- wurtzite GaN alloyed with Sc at 25% of the cation sites, zero stress, one Ga$_{36}$Sc$_{12}$N$_{48}$ SQS supercell, best unconstrained minimum-energy path found for switching 48 f.u.: r2SCAN+rVV10 (remark: not checked against measurements) ferroelectric switching barrier 95.4 meV per formula unit
- polar orthorhombic ZrO$_2$ (space group 29) with cation-site Sr at 3.12% and compensating O vacancies on 1.56% of the O sublattice, ε = -1% (biaxial), (001) film, Zr$_{31}$SrO$_{63}$ SQS supercell, uniform P reversal, oxygen moving across the cation planes via a Pbcm structure: HSE06 on r2SCAN+rVV10 geometries (remark: not checked against measurements) ferroelectric switching barrier 156.3 meV per formula unit
- o-HfO$_2$ (Pca2₁, polar), (011)-oriented film at -3% biaxial strain, lowest unconstrained polarization-switching path found for 32 formula units: HSE06 on r2SCAN+rVV10 geometries (remark: not checked against measurements; the path passes a structure below both polar states) ferroelectric switching barrier 17.9 meV per formula unit
- polar orthorhombic (Pca21) HfO2 with Al on 12.5% of the cation sites and F on 6.25% of the anion sites, stress-free, one quasi-random Hf28Al4O60F4 cell, uniform polarization reversal with oxygen crossing the cation planes, through Pbcm: HSE06 on r2SCAN+rVV10 geometries (remark: not checked against measurements; a more distorted form of the stress-free polar phase is lower) ferroelectric switching barrier 185.2 meV per formula unit
- Pca2₁ Hf$_{0.5}$Zr$_{0.5}$O$_2$ with 12.5% Al on cation sites and 6.25% F on anion sites, zero stress, single Hf$_{14}$Zr$_{14}$Al$_4$O$_{60}$F$_4$ SQS, homogeneous polarization switching via Pbcm, O ions crossing the cation planes: LDA (remark: not checked against measurements; a more distorted form of the stress-free polar phase is lower) ferroelectric switching barrier 146.0 meV per formula unit, E$_{reversed}$ − E$_{initial}$ (dopants fixed in place) 15.6 meV per formula unit, half the switched polarization along c 77.8 μC/cm2
- polar orthorhombic (Pca21) HfO2 with Al on 6.25% of the cation sites, Sc on 6.25% of the cation sites and compensating vacancies on 3.12% of the O sites, stress-free, one quasi-random Hf28Al2Sc2O62 cell, uniform polarization reversal through the tetragonal structure: r²SCAN (remark: not checked against measurements; the tetragonal structure is distorted) ferroelectric switching barrier 37.2 meV per formula unit, E$_{reversed}$ − E$_{initial}$ (dopants fixed in place) -6.1 meV per formula unit, half the switched polarization along c 40.3 μC/cm2
- wurtzite AlN with In on 25% of the cation sites, stress-free, one quasi-random Al36In12N48 cell, uniform polarization reversal through the layered hexagonal structure: LDA (remark: not checked against measurements) ferroelectric switching barrier 306.1 meV per formula unit, E$_{reversed}$ − E$_{initial}$ (dopants fixed in place) 1.1 meV per formula unit, half the switched polarization along c 129.6 μC/cm2
- wurtzite GaN with Zr on 6.25% of the cation sites and compensating vacancies on 2.08% of the cation sites, stress-free, one quasi-random Ga44Zr3N48 cell, lowest unconstrained path found for polarization reversal in 48 formula units: HSE06 on r2SCAN+rVV10 geometries (remark: not checked against measurements) ferroelectric switching barrier 94.7 meV per formula unit
- polar orthorhombic Hf$_{0.5}$Zr$_{0.5}$O$_2$ (space group 29) with cation-site Sc at 6.25% and compensating O vacancies on 1.56% of the O sublattice, (001) layer under equibiaxial strain of -2%, one Hf$_{15}$Zr$_{15}$Sc$_2$O$_{63}$ special quasi-random cell, domain-wall-free polarization reversal through the tetragonal phase: HSE06 on r2SCAN+rVV10 geometries (remark: not checked against measurements) ferroelectric switching barrier 44.2 meV per formula unit
- polar orthorhombic Hf$_{0.5}$Zr$_{0.5}$O$_2$ (space group 29) with cation-site Y at 6.25% and compensating O vacancies on 1.56% of the O sublattice, (111)-oriented film at +1% epitaxial strain, biaxial, one Hf$_{15}$Zr$_{15}$Y$_2$O$_{63}$ special quasirandom structure, uniform switching in which polar layers become spacers and vice versa: r2SCAN+rVV10 (remark: not checked against measurements) ferroelectric switching barrier 40.6 meV per formula unit, E$_{reversed}$ − E$_{initial}$ (dopants fixed in place) 13.8 meV per formula unit, half the switched polarization along c 46.0 μC/cm2, spontaneous polarization P$_s$ perpendicular to the film plane 26.4 μC/cm2
- wurtzite AlN alloyed with Lu at 16.7% of the cation sites, (0001) film with ε$_{xx}$ = ε$_{yy}$ = -1% in the film plane, one Al$_{40}$Lu$_8$N$_{48}$ SQS supercell, all dipoles reversed together via the layered hexagonal structure: LDA (remark: not checked against measurements) ferroelectric switching barrier 422.9 meV per formula unit, E$_{reversed}$ − E$_{initial}$ (dopants fixed in place) 3.2 meV per formula unit, half the switched polarization along c 128.4 μC/cm2
- wurtzite GaN with Mg on 25% of the cation sites and Zr on 25% of the cation sites, stress-free, one quasi-random Ga24Mg12Zr12N48 cell, uniform polarization reversal through the layered hexagonal structure: LDA (remark: not checked against measurements) ferroelectric switching barrier 101.8 meV per formula unit, E$_{reversed}$ − E$_{initial}$ (dopants fixed in place) -2.1 meV per formula unit, half the switched polarization along c 106.2 μC/cm2
- wurtzite Al$_{0.67}$Sc$_{0.33}$N alloyed with Ga at 8.33% of the cation sites, (0001) film, in-plane biaxial strain -1%, a single quasi-random Al$_{28}$Sc$_{16}$Ga$_4$N$_{48}$ configuration, best (lowest) unconstrained path found for reversing P in 48 f.u.: r2SCAN+rVV10 (remark: not checked against measurements) ferroelectric switching barrier 73.3 meV per formula unit
- wurtzite GaN alloyed with Lu at 16.7% of the cation sites, (0001) film, in-plane biaxial strain 0%, a single quasi-random Ga$_{40}$Lu$_8$N$_{48}$ configuration, best (lowest) unconstrained path found for reversing P in 48 f.u.: LDA (remark: not checked against measurements) ferroelectric switching barrier 101.7 meV per formula unit
- wurtzite GaN with Ca on 4.17% of the cation sites and Ta on 2.08% of the cation sites, stress-free, one quasi-random Ga45Ca2TaN48 cell, uniform polarization reversal through the layered hexagonal structure: r²SCAN (remark: not checked against measurements) ferroelectric switching barrier 432.5 meV per formula unit, E$_{reversed}$ − E$_{initial}$ (dopants fixed in place) 0.7 meV per formula unit, half the switched polarization along c 130.3 μC/cm2
- Pca2_1 HfO$_2$:(Al,Sc) with 3.12% Al and 3.12% Sc on the cation sublattice and 1.56% charge-compensating V_O on the O sublattice, zero stress, single Hf$_{30}$AlScO$_{63}$ SQS, homogeneous polarization switching via Pbcm, O ions crossing the cation planes: PBEsol (remark: not checked against measurements) ferroelectric switching barrier 176.4 meV per formula unit, E$_{reversed}$ − E$_{initial}$ (dopants fixed in place) 20.6 meV per formula unit, half the switched polarization along c 72.4 μC/cm2
- wurtzite Al$_{0.67}$Sc$_{0.33}$N alloyed with B at 16.7% of the cation sites, (0001) film, in-plane biaxial strain +1%, a single quasi-random Al$_{24}$Sc$_{16}$B$_8$N$_{48}$ configuration, best (lowest) unconstrained path found for reversing P in 48 f.u.: r²SCAN (remark: not checked against measurements) ferroelectric switching barrier 75.7 meV per formula unit
- Ca/Hf co-substituted wurtzite GaN with cation-site fractions of 8.33% Ca and 8.33% Hf, zero stress, one Ga$_{40}$Ca$_4$Hf$_4$N$_{48}$ SQS supercell, best unconstrained minimum-energy path found for switching 48 f.u.: r2SCAN+rVV10 (remark: not checked against measurements) ferroelectric switching barrier 93.4 meV per formula unit
- polar orthorhombic Hf$_{0.5}$Zr$_{0.5}$O$_2$ (space group 29) with cation-site Ga at 6.25% and compensating O vacancies on 1.56% of the O sublattice, (001) layer under equibiaxial strain of -2%, one Hf$_{15}$Zr$_{15}$Ga$_2$O$_{63}$ special quasi-random cell, domain-wall-free polarization reversal through the tetragonal phase: LDA (remark: not checked against measurements) ferroelectric switching barrier 52.9 meV per formula unit, E$_{reversed}$ − E$_{initial}$ (dopants fixed in place) 40.0 meV per formula unit, half the switched polarization along c 53.7 μC/cm2
- Pca2_1 Hf$_{0.5}$Zr$_{0.5}$O$_2$:(Gd,Sc) with 3.12% Gd and 3.12% Sc on the cation sublattice and 1.56% charge-compensating V_O on the O sublattice, zero stress, one Hf$_{15}$Zr$_{15}$GdScO$_{63}$ SQS supercell, best unconstrained minimum-energy path found for switching 32 f.u.: r²SCAN (remark: not checked against measurements) ferroelectric switching barrier 38.2 meV per formula unit
- polar orthorhombic HfO$_2$ (space group 29) with cation-site In at 12.5% and compensating O vacancies on 3.12% of the O sublattice, fully relaxed, one Hf$_{28}$In$_4$O$_{62}$ SQS, uniform switching through the tetragonal P4_2/nmc structure: r2SCAN+rVV10 (remark: not checked against measurements; the tetragonal structure is no minimum here, so the path may pass by others) ferroelectric switching barrier 65.2 meV per formula unit, E$_{reversed}$ − E$_{initial}$ (dopants fixed in place) 33.5 meV per formula unit, half the switched polarization along c 42.8 μC/cm2
- polar orthorhombic (Pca21) HfO2 with Al on 6.25% of the cation sites and compensating vacancies on 1.56% of the O sites, with the dopants filling adjacent cation planes in turn, normal to the polar phase's c axis, stress-free, Hf30Al2O63 cell, uniform polarization reversal with the polar and spacer layers swapping roles: HSE06 on r2SCAN+rVV10 geometries (remark: not checked against measurements; may be too low, as this method's own top may lie elsewhere; another path to the same state is lower) ferroelectric switching barrier 39.1 meV per formula unit
- wurtzite AlN alloyed with Gd at 16.7% of the cation sites, (0001) film, in-plane biaxial strain -3%, a single quasi-random Al$_{40}$Gd$_8$N$_{48}$ configuration, best (lowest) unconstrained path found for reversing P in 48 f.u.: r²SCAN (remark: not checked against measurements) ferroelectric switching barrier 59.4 meV per formula unit
- wurtzite AlN alloyed with Sc at 16.7% of the cation sites, zero stress, one Al$_{40}$Sc$_8$N$_{48}$ SQS supercell, best unconstrained minimum-energy path found for switching 48 f.u.: LDA (remark: not checked against measurements) ferroelectric switching barrier 76.4 meV per formula unit